First-principles data

According to r²SCAN with HSE06's shift, a-Ag0.05Ge0.47Te0.48 (remark: a learned potential made the glass; this method failed a lab check: Tauc gap, between like materials) has a calculated E_Tauc of 0.392 eV.
At the r²SCAN+rVV10 level, a-Ge0.05Te0.65S0.3 (remark: a learned potential made the glass) shows a mass per unit volume of 4.846 g/cm^3, a Young modulus of 17.6 GPa, an average coordination number of 2.26, an average bond length of 2.607 angstrom and a ΔE_f of 0.0723 eV atom⁻¹.
According to DFT-r2SCAN, amorphous Ge11Sb9Si5Se75 (remark: a learned potential made the glass) has a static relative permittivity of 9.20.
At the r²SCAN+rVV10 level, a-Sn0.52In0.48Ox (remark: a learned potential made the glass) shows a mass per unit volume of 6.696 g/cm^3, a Young modulus of 123 GPa, an average cation CN of 5.83, an average bond length of 2.110 angstrom and a ΔE_f of -1.78 eV atom⁻¹.
According to r²SCAN with HSE06's shift, amorphous hafnium silicon oxynitride (Si/(Hf+Si) = 0.13, N/(N+O) = 0.31) (remark: a learned potential made the glass) has a calculated E_Tauc of 3.76 eV and a RI at 633 nm of 2.278.
At the r²SCAN with HSE06's shift level, a-Ge0.22As0.43Te0.09Se0.26 (remark: a learned potential made the glass; this method failed a lab check: Tauc gap, between like materials) shows a calculated E_Tauc of 0.931 eV.
At the DFT-r2SCAN level, a-In0.8W0.2Ox (remark: a learned potential made the glass) shows a static relative permittivity of 14.9.
At the r²SCAN with HSE06's shift level, a-Al0.58Si0.24Nb0.18O1.8 (remark: a learned potential made the glass) shows a calculated E_Tauc of 4.72 eV and a RI at 633 nm of 1.738.
According to DFT-r2SCAN, Co0.52Fe0.28P0.2 metallic glass (remark: a learned potential made the glass) has a mass per unit volume of 7.744 g/cm^3, an average coordination number of 12.1, an average bond length of 2.517 angstrom and a ΔE_f of -0.127 eV atom⁻¹.
According to DFT-r2SCAN, amorphous lanthanum aluminum oxynitride (Al/(La+Al) = 0.39, N/(N+O) = 0.05) (remark: a learned potential made the glass) has a static relative permittivity of 19.4.
At the DFT-r2SCAN level, a-Hf0.59Nb0.2La0.11Al0.1O1.995 (remark: a learned potential made the glass) shows a static relative permittivity of 19.6.
At the DFT-r2SCAN level, a-Ge0.34Te0.5Se0.16 (remark: a learned potential made the glass) shows a static relative permittivity of 19.7.